First-principles data

Formula  Case  Functional  Remark  Result
GaN(10-10) with all outermost Ga and N atoms singly capped by F and H respectively  etch step *NH + HCl(g) → Cl (on 1 Ga) + *NH-H (HCl splitting its H-Cl bond), 0.99 nm² cell  r²SCAN+rVV10  not checked against measurements  energy barrier from the adsorbed reactants to the transition state 1.89 eV; TS energy relative to isolated reactants 1.39 eV; reverse barrier 0.52 eV
α-cristobalite SiO2 cut along the (101) plane and hydroxylated to 4.9 Q³ Si–OH groups per nm²  etch step (*O)3Si(SH) + HCl(g) → (*O)3SiCl + H2S(g) (HCl replacing SH), 1.63 nm² cell  rev-vdW-DF2//r²SCAN+rVV10  r2SCAN+rVV10 missed its lab check on barriers; a higher saddle may lie on the way; a lower path may exist; the saddle covers only a later part of the step  energy barrier from the adsorbed reactants to the transition state 1.20 eV; TS energy relative to isolated reactants 0.85 eV; overall activation energy (maximum energy rise from any state to any later state, desorption included) 1.21 eV
bare TiN(100)  reaction PhSH → SPh* + H* (by S-H scission, on the surface's metal atoms; PhSH = benzenethiol), 1.16 nm² cell  RPBE//r²SCAN+rVV10  r2SCAN+rVV10 missed its lab check on barriers; a structure isn't fully relaxed  Ea from the adsorbed state 0.53 eV; ETS relative to the separated reactants 0.85 eV
non-crystalline Al2O3 with 7.2 surface OH groups per square nanometer  reaction C3H7Cl2Si* + H2 → C3H8Cl2Si + H* at a full inhibitor layer of trichloro(propyl)silane (bound by Si(nPr)Cl3 + H* → SiC3H7Cl2* + HCl; 2.7 per nm²), 1.11 nm² cell  r²SCAN+rVV10  this method missed its lab check on layers' densities and losses; a higher saddle may lie on the way; one patch of a glass that a learned potential made; other bonds change too; the slab has a lower form  Ea from the adsorbed state 2.09 eV; ETS relative to the separated reactants 1.97 eV
otherwise H-covered Ge(001)-2×1  reaction BH3(g) → BH2* + H* (dissociative adsorption) at the two atoms of one dimer (bare Ge and bare Ge), 2.56 nm² cell  HSE06-D3(BJ)//r²SCAN+rVV10  r2SCAN+rVV10 missed its lab check on barriers  activation barrier from the adsorbed state 0.09 eV; ETS relative to separated reactants -1.46 eV
silicon (100)-(2×1) with a single hydrogen on each dimer atom  etch step (*Si)2(*SiH)SiH + H2(g) → (*Si)2SiH2 + *SiH2 (H2 breaking the Si-Si dimer bond), 1.18 nm² cell  ωB97M-V//r²SCAN+rVV10 with a CCSD(T) cluster correction  r2SCAN+rVV10 missed its lab check on barriers  intrinsic activation energy (relative to the adsorbed reactant) 2.79 eV; transition state energy with respect to the separated reactants 2.73 eV; reverse barrier 3.01 eV; maximum energy climb along the reaction path, from any state to a later one 2.79 eV
hydroxylated hexagonal La2O3(0001), with 10.0 OH per nm²  reaction HfCl4 → HfCl3* + Cl*, 1.20 nm² cell  rev-vdW-DF2//r²SCAN+rVV10  r2SCAN+rVV10 missed its lab check on barriers; includes a rearrangement of the surface; other bonds change too; the slab has a lower form; the surface has many forms, and lower ones may exist  Ea from the adsorbed state 0.71 eV
hydroxylated monoclinic ZrO2(-111), with 4.5 bridging OH per nm²  reaction O-H* + Hf(NEtMe)4 → O-Hf(NEtMe)3* + HNEtMe (Hf(NEtMe)4 = tetrakis(ethylmethylamido)hafnium), 1.33 nm² cell  ωB97M-V//r²SCAN+rVV10  r2SCAN+rVV10 missed its lab check on barriers; includes a rearrangement of the surface  Ea from the adsorbed state 0.38 eV
clean (0001) surface of ruthenium  reaction AlH3(NMe3) → AlH2(NMe3)* + H* (AlH3(NMe3) = trihydrido(trimethylamine)aluminium), 1.01 nm² cell  r²SCAN+rVV10  this method missed its lab check on barriers  Ea from the adsorbed state 0.11 eV; ETS relative to the separated reactants -4.58 eV
unmodified (001) face of monoclinic-phase HfO2  etch step CF4(g) → CF3 (on 1 Hf and 1 O) + F (on 2 Hf) (CF4 breaking its C-F bond), 1.06 nm² cell  ωB97M-V//r²SCAN+rVV10  not checked against measurements; the surface is metastable, as it has a lower form  intrinsic activation energy (relative to the adsorbed reactant) 1.73 eV; transition state energy with respect to the separated reactants 1.36 eV; reverse barrier 4.42 eV; maximum energy climb along the reaction path, from any state to a later one 1.73 eV
H-terminated Si(001)-(2×1) except at the reaction site  reaction BH3(g) → BH2* + H* (dissociative adsorption) at the two atoms of one dimer (bare Ge and bare Ge), 2.36 nm² cell  HSE06-D3(BJ)//r²SCAN+rVV10  r2SCAN+rVV10 missed its lab check on barriers  activation barrier from the adsorbed state 0.06 eV; ETS relative to separated reactants -1.59 eV; reverse barrier 0.22 eV
NiAl(110) with 4.3 F per nm² on its terrace  etch step *NiF + *F → NiF2(g) (the Ni is an adatom, and takes F from the terrace), 0.92 nm² cell  RPBE//r²SCAN+rVV10  not checked against measurements; a higher saddle may lie on the way  E_act -0.18 eV; ETS − E_products(ads) -0.06 eV
W(110), with half a layer of O in threefold hollows (2×1)  etch step *W + *OH + HCl(g) → *W-Cl + H2O(g) (HCl turning OH into H2O; once the site has reacted with 1 HCl), 1.13 nm² cell  r²SCAN+rVV10  not checked against measurements; a lower path may exist  intrinsic activation energy (relative to the adsorbed reactant) 0.35 eV; transition state energy with respect to the separated reactants -0.14 eV; ETS − E_products(ads) 0.72 eV
hydroxylated anatase TiO2(001), with 4.7 terminal OH per nm²  reaction O-H* + HfCl4 → O-HfCl3* + HCl (first ligand exchange), 1.28 nm² cell  rev-vdW-DF2//r²SCAN+rVV10  r2SCAN+rVV10 missed its lab check on barriers; a lower path may exist  activation barrier from the adsorbed state 0.65 eV; ETS relative to separated reactants -0.47 eV; barrier for the back reaction of the adsorbed products 0.40 eV; overall activation energy, largest rise from any state to a later one, with desorption included 0.65 eV
Al(111) at a terrace loading of 3.6 F/nm²  etch step *AlF2 + *F → AlF3(g) (the Al is an adatom, and takes F from the terrace), 1.10 nm² cell  r²SCAN+rVV10  not checked against measurements; a higher saddle may lie on the way  E_act 0.19 eV; ETS − E_products(ads) 0.44 eV; overall energy barrier, desorption included (largest energy rise from any state to any later state) 0.96 eV
β-phase Si3N4 (0001) surface functionalized with fluorine at 6.0 atoms/nm² and NH at 6.0 groups/nm²  etch step (*N)2(*NH)SiF + HCl(g) → (*N)2SiClF···*NH2 (HCl adding across the Si-N back bond (to *NH)), 1.50 nm² cell  RPBE//r²SCAN+rVV10  r2SCAN+rVV10 missed its lab check on barriers  energy barrier from the adsorbed reactants to the transition state 1.51 eV; TS energy relative to isolated reactants 1.58 eV; reverse barrier 0.18 eV; ΔE‡_overall (maximum of Ej − Ei with state j after state i) 1.58 eV
hydroxylated wurtzite ZnO(0001) with 5.6 bridging OH/nm²  reaction O-GaMe2* + H2O → O-GaMe(OH)* + CH4 (co-reactant's ligand exchange; following O-H* + GaMe3 → O-GaMe2* + CH4; the grafted Ga is bonded to one O and one OH of the surface), 1.08 nm² cell  rev-vdW-DF2//r²SCAN+rVV10  r2SCAN+rVV10 missed its lab check on barriers; the barrier may be largely the molecule's release from another site; the polar slab has an unscreened field  activation barrier from the adsorbed state 1.18 eV; ETS relative to separated reactants 0.04 eV; barrier for the back reaction of the adsorbed products 1.49 eV; overall activation energy, largest rise from any state to a later one, with desorption included 1.18 eV
adsorbate-free GaAs(001)-β2(2×4)  reaction H2O(g) → OH* + H* (dissociative adsorption) at the two atoms of one dimer (bare As and bare As), the dimer is a top one, 2.55 nm² cell  HSE06-D3(BJ)//r²SCAN+rVV10  r2SCAN+rVV10 missed its lab check on barriers  activation barrier from the adsorbed state 3.10 eV; ETS relative to separated reactants 2.27 eV; reverse barrier 1.07 eV
biaxially strained Cl-covered Si(001)-(2×1), ε = +3.0%  reaction Sn (second layer) + Si (top layer) → Sn (top layer) + Si (second layer) (direct exchange between the top two layers; the two bonded atoms swap places directly, with no adatom or vacancy to help), 2.51 nm² cell  rev-vdW-DF2//r²SCAN+rVV10  not checked against measurements  E_act 3.02 eV; reverse barrier 2.94 eV
otherwise H-covered 4H-SiC(11-20)  reaction C2H5* → H* + C2H4(g) (β-hydride elimination; the group's β H atom goes to the Si atom that bore the alkyl) at two bonded surface atoms (Si-C2H5 and C-H), 1.07 nm² cell  r²SCAN+rVV10  not checked against measurements  E_act 4.61 eV; barrier for the back reaction of the adsorbed products 3.28 eV
uncovered (010) face of NiSi in the Pnma axis convention where b is the smallest lattice constant  etch step HCl(g) → Cl (on 2 Ni) + H (on 1 Si) (HCl breaking its H-Cl bond), 1.13 nm² cell  RPBE//r²SCAN+rVV10  not checked against measurements; the surface is metastable, as it has a lower form  intrinsic activation energy (relative to the adsorbed reactant) 0.01 eV; transition state energy with respect to the separated reactants 0.10 eV; reverse barrier 1.00 eV; maximum energy climb along the reaction path, from any state to a later one 0.10 eV
H:Si0.75Ge0.25(001)-2×1  reaction H* + H* → H2(g) (recombinative desorption) at neighbouring atoms of two dimers in one row (Si-H and Si-H), 2.41 nm² cell  ωB97M-V//r²SCAN+rVV10  r2SCAN+rVV10 missed its lab check on barriers; one random arrangement of the alloy  E_act 2.84 eV; barrier for the back reaction of the adsorbed products 0.16 eV; overall activation energy, largest rise from any state to a later one, with desorption included 2.84 eV
Si44N62H26 supercell representing amorphous SiN:H with 20 at% H  reaction Si-N + CH3OH → Si-OCH3 + H-N of one molecule with one Si-N bond, mean over 3 typical bonds  PBE0-D3(BJ) on r²SCAN+rVV10 geometries  barely checked against measurements; the glass is a bond-switching model; probably about 0.2 eV too low, to judge by coupled cluster on molecules; many such bonds gave no path; at some sites the attacked bond doesn't fully break; a higher saddle may lie on the way; at some sites it includes the molecule's move from another atom, where it may react more easily  activation energy relative to the molecule's lowest-energy state next to the bond 1.81 eV